Simulation summary

Formula & Theory & Remark & Result \\
\hline
a single Ti adatom at an A step (with a square microfacet) of Zr(0001) & r²SCAN+rVV10 & this method missed its lab check on barriers; functionals disagree on its spin; the slab's magnetism may be an artefact & activation energy for adatom hopping along the foot of the step 0.452 eV; step-descent barrier by hopping, from the upper step edge 0.778 eV; downhill exchange barrier at the step, from the upper edge 0.466 eV \\
isolated Rh adatom at the A-type step (square microfacet) of Zn(0001) & PBEsol & the same calculation in r2SCAN+rVV10 missed its lab check on barriers; a lower site may have been missed; the adatom is metastable, as it's lower once it enters or rearranges the surface; the adatom is partly embedded, or the surface buckles under it & activation energy for adatom hopping along the foot of the step 0.020 eV \\
adsorbed Au monomer at a type-B step (triangular microfacet) on Ti(0001) & r²SCAN+rVV10 & this method missed its lab check on barriers & activation energy for adatom hopping along the foot of the step 0.316 eV; step-descent barrier by hopping, from the upper step edge 0.609 eV; downhill exchange barrier at the step, from the upper edge 0.288 eV \\